Calculated properties

Formula & System & Theory & Remark & Result \\
\hline
Si(111), with one H on each top Si atom & reaction Si-H* + InMe3 → Si-InMe2* + CH4 (ligand exchange on a hydrogen-ended surface), 1.15 nm² cell & r2SCAN+rVV10 & - & change in the slab's outward dipole per supercell on going from the initial surface to the saddle point 0.30 e Å; net Hirshfeld charge on the reacting Si centre at the saddle point -0.01 e; net Hirshfeld charge on the reacting H centre at the saddle point -0.02 e; net Hirshfeld charge on the reacting In centre at the saddle point 0.48 e; net Hirshfeld charge on the reacting C centre at the saddle point -0.21 e; Δμ$_z$ per cell (z outward, surface after the step minus surface before, any gaseous product removed) 0.15 e Å \\
a-SiO$_2$ (4.1 OH/nm²) & etch step (*O)3Si(OH) + H3PO4(g) → (*O)2Si(OH)(OPO(OH)2) + *OH (H3PO4 breaking the Si-O back bond), four-coordinate Si site, Si-O = 1.59/1.62/1.64/1.65 Å in the initial state, 1.65 Å bond dissociates, 1.45 nm² periodic cell & r2SCAN+rVV10 & one patch of a glass that a learned potential made; one site of one small amorphous model; the surface is metastable, as it has a lower form & change in outward dipole moment per cell from the initial surface to the adsorbed products 0.64 e Å \\